Computed values

Compound & Space group & System & Theory & Result & measured \\
\hline
CuInS2 & Pnma & (100) surface, 12.8 Å film & DFT (r2SCAN) & electron affinity χ 4.81 eV & CuInS2 (chalcopyrite, I-42d): electron affinity = 4.04 eV \\
KAl$_2$NbO$_6$ & C2/c & (001) slab, 11.3 Å film & DFT (PBEsol) & mean nearest-neighbour (NN) spacing 1.889 angstrom; geometric slab thickness excluding atomic radii 9.781 angstrom; shortest interatomic distance 1.749 angstrom & - \\
Sn$_3$S$_3$Se$_2$Te & Cm & nanosheet, 2 layers & HSE12s+SOC & calculated direct gap E$_g$,dir 0.379 eV & - \\
Ru$_2$Ni$_2$Cu$_3$ & R3m & (11$\bar{2}$0) slab, 3.9 Å film & DFT (PBEsol) & calculated bandgap 0.00 eV & - \\
Y2CN2O2 & P63/mmc & B substituting for C, 1 in 6 & optB88-vdW & total magnetization of the cell 1 Bohr magnetons; largest local spin magnetic moment μ$_{spin}$ 0.336 Bohr magnetons & - \\
CaGa$_2$SiN$_4$ & I$\bar{4}$2m & N$_\text{i}$ (q = 0) center, 32-atom cell & DFT (r2SCAN) & total magnetization of the cell 1 Bohr magnetons; largest local spin magnetic moment μ$_{spin}$ 0.351 Bohr magnetons & - \\
Cu$_6$InO$_8$Cl & Fm$\bar{3}$m & He$_\text{i}$ (q = 0) center, 32-atom cell & r2SCAN+D3(BJ)-ATM & density of electronic states g(E) within roughly 0.4 eV on either side of the Fermi level 0.447 states/eV per atom & - \\
MnNi3 & I4/mmm & (100) surface, 8.8 Å film & DFT (r2SCAN) & γ$_{surf}$ 2.39 J/m2 & - \\